1. β-Al3Y: GGA-PBEsol resistivity from phonons at 300 K (in the basal plane) 17.39 μΩ cm, resistivity from phonons at 300 K (along c) 16.75 μΩ cm, electron-phonon coupling constant λ 0.271, electrons' mean free path at 300 K 11.98 nm
2. WAlO4 [C2/m]: HSE mean distance from Al to its 6 nearest neighbours 1.902 Å
3. HgZn3Se3Te [P3m1]: r²SCAN+rVV10 energy of formation -0.57 eV per atom
4. P2Se3 [P-3m1]: optB88-vdW (remark: without LO-TO splitting) top optical phonon 351 cm⁻¹
5. trigonal AlGa5P3As3 [P3m1]: r²SCAN+D3(BJ) hole mass (harmonic mean over directions) 0.221 m_e
6. Ba2H2BrCl3 [Pm]: r²SCAN density 3.679 g/cm³, mean distance to the nearest neighbour 2.481 Å, lattice constant a 5.243 Å, lattice constant b 5.333 Å, lattice constant c 7.473 Å, β of the conventional cell 90.70 °
7. hexagonal SiSn [P6_3mc]: MS-PBEl volume 27.6 Å³ per atom
8. AlTe [R3m], at 2 GPa: r²SCAN+D3(BJ) volume 29.2 Å³ per atom
9. Sr5EuMg2Ag4 [I4/mmm]: LDA+U net moment 0.61 μB per atom
10. cubic Ag3CuSc4 [Im-3m]: GGA-PBEsol longitudinal speed of sound in a polycrystal 4.678 km/s, transverse speed of sound in a polycrystal 2.303 km/s, elastic Debye temperature 289.9 K
11. orthorhombic Tl2SCl6 [Immm], lattice parameters set to K2SCl6 values: HISS theoretical smallest direct gap 3.424 eV
12. tetragonal Ba2GeO4 [I4/mmm]: HSE density 6.610 g/cm³, mean distance to the nearest neighbour 2.146 Å, lattice constant a 3.983 Å, lattice constant c 13.03 Å, mean distance from the Ge site to its 6 nearest neighbours 1.948 Å [measured: Ba2GeO4 (orthorhombic, Pnma): density = 5.71 g/cm³]
13. monoclinic Sc6As3TeSe2 [C2/m]: r²SCAN theoretical band gap 0.00 eV
14. tetragonal PtMgSrGe2 [I-4m2], +2.25% equibiaxial strain in (001): GGA-PBEsol volume 20.6 Å³ per atom
15. tetragonal Co2CaSi2N [I4/mmm]: HSE energy of formation -0.55 eV per atom
16. trigonal HgCd3STe3 [P3m1]: Stillinger-Weber (force field) volume 31.4 Å³ per atom